With r2SCAN-D4//ωB97X-D3(BJ), we obtain for the gas-phase dissociative electron attachment e⁻ + Ru(EtCp)Me → RuMe + EtCp⁻ (remark: not checked against measurements) a 0 K thermochemical threshold energy of 2.23 eV.
Calculations on [Co(C2H7O7P2)(H2O)4]+ in aqueous media (octahedral, quartet, ligand bound by 2 phosphoryl O, protonated at alcohol O and phosphoryl O ×3; ligand, in any protonation state: 1-hydroxyethane-1,1-diphosphonate) with B3LYP-D4/C-PCM with no outer waters yield a harmonic wavenumber of the highest-frequency mode of 3824 1/cm.